Calculated properties

Ge3LaSi2 (Imm2) by r2SCAN meta-GGA => ΔE_f -0.21 eV/atom